Calculated properties

With r2SCAN, we obtain for Nb3Pd (P4/mmm) (remark: doubtful) a DOS near E<sub>F</sub> (about ±0.2 eV) of 0.984 states/eV per atom.
Calculations on Li<sub>3</sub>Pb (Fm-3m, no. 225) (at a pressure of 3 GPa) with HSEsol yield a DOS near E<sub>F</sub> (about ±0.2 eV) of 0.256 states/eV per atom and a mean Fermi velocity ⟨v<sub>F</sub>⟩ of 10.19 10⁵ m/s.
With HSE06, we obtain for Hf<sub>2</sub>TaVC<sub>4</sub> (Cmmm, no. 65) (cell parameters taken from Hf<sub>2</sub>TaNbC<sub>4</sub>) a DOS near E<sub>F</sub> (about ±0.2 eV) of 0.357 states/eV per atom.
Calculations on TaPt (Cmcm, no. 63) (under biaxial strain of +3% in the (010) plane) with r2SCAN yield a DOS near E<sub>F</sub> (about ±0.2 eV) of 0.689 states/eV per atom, a mean Fermi velocity ⟨v<sub>F</sub>⟩ of 3.543 10⁵ m/s, an elastic strain energy of 33.91 meV per atom and an average in-plane stress (σ<sub>xx</sub> + σ<sub>yy</sub>)/2 (tensile > 0) of 10.53 GPa.
With r2SCAN+rVV10, we obtain for Zr2S3Te (P3m1) (-0.5% biaxial strain in the (0001) plane) a DOS near E<sub>F</sub> (about ±0.2 eV) of 0.214 states/eV per atom, an elastic strain energy of 0.601 meV per atom and an average in-plane stress (σ<sub>xx</sub> + σ<sub>yy</sub>)/2 (tensile > 0) of -0.661 GPa.
Calculations on LaYSiSe (R3m) with LAK yield a DOS near E<sub>F</sub> (about ±0.2 eV) of 0.156 states/eV per atom and a mean Fermi velocity ⟨v<sub>F</sub>⟩ of 3.749 10⁵ m/s.
Calculations on BaMgTl<sub>3</sub> (I-4m2, no. 119) with mBEEF yield a DOS near E<sub>F</sub> (about ±0.2 eV) of 0.363 states/eV per atom.
With BLYP, we obtain for Pd<sub>3</sub>Si<sub>2</sub> (R-3m, no. 166) (under biaxial strain of +1.2% in the (0001) plane) a DOS near E<sub>F</sub> (about ±0.2 eV) of 0.461 states/eV per atom.
Calculations on TiRhGe (P-62m, no. 189) with r2SCAN yield a DOS near E<sub>F</sub> (about ±0.2 eV) of 0.811 states/eV per atom.
Calculations on MgCuZn<sub>2</sub> (P6<sub>3</sub>/mmc, no. 194) with HLE17 yield a DOS near E<sub>F</sub> (about ±0.2 eV) of 0.222 states/eV per atom.
Calculations on InHgBi<sub>2</sub>Sb<sub>2</sub> (Pm, no. 6) with r2SCAN yield a DOS near E<sub>F</sub> (about ±0.2 eV) of 0.451 states/eV per atom.
With N12, we obtain for PdPtAgZn (I4/mmm) a DOS near E<sub>F</sub> (about ±0.2 eV) of 0.310 states/eV per atom.
Calculations on AgTaNb<sub>2</sub>W<sub>4</sub> (C2/m, no. 12) with r2SCAN+SOC yield a DOS near E<sub>F</sub> (about ±0.2 eV) of 0.742 states/eV per atom.
With rev-vdW-DF2, we obtain for Rh<sub>2</sub>Sn<sub>3</sub>Si (Fmm2, no. 42) a DOS near E<sub>F</sub> (about ±0.2 eV) of 0.391 states/eV per atom.
Calculations on YLiAu<sub>4</sub> (R3m, no. 160) (cell parameters taken from YPdAu<sub>4</sub>) with r2SCAN-L yield a DOS near E<sub>F</sub> (about ±0.2 eV) of 0.450 states/eV per atom.
With PBEsol, we obtain for NbMoPd (P4/nmm, no. 129) (under biaxial strain of +2% in the (001) plane) a DOS near E<sub>F</sub> (about ±0.2 eV) of 0.730 states/eV per atom, an elastic strain energy of 13.31 meV per atom and an average in-plane stress (σ<sub>xx</sub> + σ<sub>yy</sub>)/2 (tensile > 0) of 6.761 GPa.